With transition-state theory on RPBE with r²SCAN+rVV10's prefactor, we obtain for a single Zr adatom at a type-A step edge (square microfacet) of Re(0001) (remark: the same calculation in r2SCAN+rVV10 missed its lab check on barriers) a hop frequency per pathway for crossing the descending step at 25 °C of 4.0 s⁻¹, a hop frequency per pathway for crossing the descending step at 100 °C of 920 s⁻¹, a hop frequency per pathway for crossing the descending step at 250 °C of 450000 s⁻¹ and a hop frequency per pathway for crossing the descending step at 400 °C of 1.4e+07 s⁻¹.
Calculations on an isolated Bi adatom at a close-packed step edge of Ir(100) with transition-state theory on RPBE with r²SCAN+rVV10's prefactor (remark: the same calculation in r2SCAN+rVV10 missed its lab check on barriers) yield a hop frequency per pathway for crossing the descending step at 25 °C of 5.6e-07 s⁻¹, a hop frequency per pathway for crossing the descending step at 100 °C of 0.0029 s⁻¹, a hop frequency per pathway for crossing the descending step at 250 °C of 51 s⁻¹ and a hop frequency per pathway for crossing the descending step at 400 °C of 11000 s⁻¹.
With transition-state theory on RPBE with PBEsol's prefactor, we obtain for a single Ti adatom at an A step (with a square microfacet) of Pd(111) (remark: the same calculation in r2SCAN+rVV10 missed its lab check on barriers; the adatom is metastable, as it's lower once it enters or rearranges the surface; the program warned about an electronic state; the slab's magnetism may be an artefact) a hop frequency per pathway for crossing the descending step at 25 °C of 8.3e-08 s⁻¹, a hop frequency per pathway for crossing the descending step at 100 °C of 0.00073 s⁻¹, a hop frequency per pathway for crossing the descending step at 250 °C of 23 s⁻¹ and a hop frequency per pathway for crossing the descending step at 400 °C of 7100 s⁻¹.
With transition-state theory on RPBE with PBEsol's prefactor, we obtain for an isolated Pd adatom at a close-packed step edge of Rh(100) (remark: the same calculation in r2SCAN+rVV10 missed its lab check on barriers) a hop frequency per pathway for crossing the descending step at 25 °C of 0.0019 s⁻¹, a hop frequency per pathway for crossing the descending step at 100 °C of 2.2 s⁻¹, a hop frequency per pathway for crossing the descending step at 250 °C of 6700 s⁻¹ and a hop frequency per pathway for crossing the descending step at 400 °C of 570000 s⁻¹.
Calculations on an isolated Ni adatom at the B-type step (triangular microfacet) on Os(0001) with transition-state theory on RPBE with r²SCAN+rVV10's prefactor (remark: the same calculation in r2SCAN+rVV10 missed its lab check on barriers) yield a hop frequency per pathway for crossing the descending step at 25 °C of 570000 s⁻¹, a hop frequency per pathway for crossing the descending step at 100 °C of 1.2e+07 s⁻¹, a hop frequency per pathway for crossing the descending step at 250 °C of 4.1e+08 s⁻¹ and a hop frequency per pathway for crossing the descending step at 400 °C of 2.8e+09 s⁻¹.
Calculations on a single Al adatom at a B-type step on Al(111) with Ni in every other edge site with transition-state theory on PBEsol with r²SCAN+rVV10's prefactor (remark: the same calculation in r2SCAN+rVV10 missed its lab check on barriers; a lower route may have been missed; the adatom is metastable, as it's lower once it enters or rearranges the surface; probably depends on the cell's size; the clean slab's structure differs between functionals; the added element's arrangement is assumed; only a scale, as the barrier is under 3 kT) yield a hop frequency per pathway for crossing the descending step at 25 °C of 6.4e+11 s⁻¹, a hop frequency per pathway for crossing the descending step at 100 °C of 9.1e+11 s⁻¹, a hop frequency per pathway for crossing the descending step at 250 °C of 1.3e+12 s⁻¹ and a hop frequency per pathway for crossing the descending step at 400 °C of 1.7e+12 s⁻¹.
Calculations on a single Al adatom at a close-packed step of fcc Co(100) with transition-state theory on r²SCAN+rVV10 with RPBE's prefactor (remark: this method missed its lab check on barriers) yield a hop frequency per pathway for crossing the descending step at 25 °C of 66 s⁻¹, a hop frequency per pathway for crossing the descending step at 100 °C of 11000 s⁻¹, a hop frequency per pathway for crossing the descending step at 250 °C of 3.4e+06 s⁻¹ and a hop frequency per pathway for crossing the descending step at 400 °C of 8.3e+07 s⁻¹.
Calculations on a single Ir adatom at a close-packed step of Pt(100) with transition-state theory on r²SCAN+rVV10 (remark: this method missed its lab check on barriers; the adatom is metastable, as it's lower once it enters or rearranges the surface; functionals disagree on its spin) yield a hop frequency per pathway for crossing the descending step at 25 °C of 2.5e-11 s⁻¹, a hop frequency per pathway for crossing the descending step at 100 °C of 1e-06 s⁻¹, a hop frequency per pathway for crossing the descending step at 250 °C of 0.19 s⁻¹ and a hop frequency per pathway for crossing the descending step at 400 °C of 160 s⁻¹.
Calculations on a single Cu adatom at a type-A step edge (square microfacet) of Zr(0001) with transition-state theory on PBEsol (remark: the same calculation in r2SCAN+rVV10 missed its lab check on barriers) yield a hop frequency per pathway for crossing the descending step at 25 °C of 4.8 s⁻¹, a hop frequency per pathway for crossing the descending step at 100 °C of 1100 s⁻¹, a hop frequency per pathway for crossing the descending step at 250 °C of 490000 s⁻¹ and a hop frequency per pathway for crossing the descending step at 400 °C of 1.5e+07 s⁻¹.
With transition-state theory on PBEsol, we obtain for an isolated Bi adatom at the B-type step (triangular microfacet) on Hf(0001) (remark: the same calculation in r2SCAN+rVV10 missed its lab check on barriers) a hop frequency per pathway for crossing the descending step at 25 °C of 1.3 s⁻¹, a hop frequency per pathway for crossing the descending step at 100 °C of 310 s⁻¹, a hop frequency per pathway for crossing the descending step at 250 °C of 150000 s⁻¹ and a hop frequency per pathway for crossing the descending step at 400 °C of 4.7e+06 s⁻¹.
Calculations on a single Zn adatom at a B step (with a triangular microfacet) of Zn(0001) with transition-state theory on PBEsol with r²SCAN+rVV10's prefactor (remark: the same calculation in r2SCAN+rVV10 missed its lab check on barriers; only a scale, as the barrier is under 3 kT) yield a hop frequency per pathway for crossing the descending step at 25 °C of 5.5e+11 s⁻¹, a hop frequency per pathway for crossing the descending step at 100 °C of 5.9e+11 s⁻¹, a hop frequency per pathway for crossing the descending step at 250 °C of 6.5e+11 s⁻¹ and a hop frequency per pathway for crossing the descending step at 400 °C of 6.8e+11 s⁻¹.
Calculations on a single Rh adatom at a type-A step edge (square microfacet) of Ni(111) with transition-state theory on r²SCAN+rVV10 with RPBE's prefactor (remark: this method missed its lab check on barriers) yield a hop frequency per pathway for crossing the descending step at 25 °C of 1.6 s⁻¹, a hop frequency per pathway for crossing the descending step at 100 °C of 430 s⁻¹, a hop frequency per pathway for crossing the descending step at 250 °C of 260000 s⁻¹ and a hop frequency per pathway for crossing the descending step at 400 °C of 8.9e+06 s⁻¹.
With transition-state theory on r²SCAN+rVV10 with PBEsol's prefactor, we obtain for a single W adatom at a close-packed step of V(110) (remark: this method missed its lab check on barriers; the adatom is metastable, as it's lower once it enters or rearranges the surface) a hop frequency per pathway for crossing the descending step at 25 °C of 1.8e-24 s⁻¹, a hop frequency per pathway for crossing the descending step at 100 °C of 3.5e-17 s⁻¹, a hop frequency per pathway for crossing the descending step at 250 °C of 6.8e-09 s⁻¹ and a hop frequency per pathway for crossing the descending step at 400 °C of 0.00027 s⁻¹.
Calculations on an isolated Pt adatom at the B-type step (triangular microfacet) on Au(111) with transition-state theory on r²SCAN+rVV10 (remark: this method missed its lab check on barriers; the adatom is metastable, as it's lower once it enters or rearranges the surface) yield a hop frequency per pathway for crossing the descending step at 25 °C of 0.11 s⁻¹, a hop frequency per pathway for crossing the descending step at 100 °C of 52 s⁻¹, a hop frequency per pathway for crossing the descending step at 250 °C of 57000 s⁻¹ and a hop frequency per pathway for crossing the descending step at 400 °C of 2.8e+06 s⁻¹.